DFT results

wurtzite AlN, Li atom occupying an Al lattice site (LiAl), charge -1, spin 1/2, about C3v symmetry, nucleus: Al with 4 N at 1.82 to 1.92 Å, 3.77 Å from the atom with the most spin, mean of 6 alike by DFT-HSE06 => ²⁷Al quadrupolar coupling constant -6.95 MHz, quadrupole asymmetry parameter 0.38, Voronoi spin population of the atom -0.001 electrons
alpha-Al$_{2}$O$_{3}$ (R$\bar{3}$c), Ni atom occupying an Al lattice site (NiAl), charge -1, spin 1, about C3 symmetry, nucleus: Al with 6 O at 1.89 to 1.94 Å, 2.62 Å from the atom with the most spin by DD-PBE0 on HSE06 geometries => ²⁷Al quadrupolar coupling constant 1.36 MHz, Voronoi spin population of the atom -0.002 electrons